- ZnAg6Si in Pmm2, +2.25% (001) biaxial strain: PBE+D3(BJ) density of states within about 0.2 eV of the Fermi level 0.258 states/eV per atom
- Tl in Fm-3m, +4.5% shear, axes [001] and [110]: PBEsol density of states within about 0.2 eV of the Fermi level 0.525 states/eV per atom, mean Fermi velocity 11.71 10⁵ m/s, energy relative to the unstrained cell 1.439 meV/atom, shear stress 0.269 GPa
- CoB in Pnma, [010] axis strained uniaxially by +1.2%: PBEsol (remark: doubtful) density of states within about 0.2 eV of the Fermi level 0.195 states/eV per atom
- orthorhombic NiGe, +1.5% (001) biaxial strain: PBE density of states within about 0.2 eV of the Fermi level 0.311 states/eV per atom, energy relative to the unstrained cell 3.945 meV/atom, mean in-plane stress, positive in tension 3.013 GPa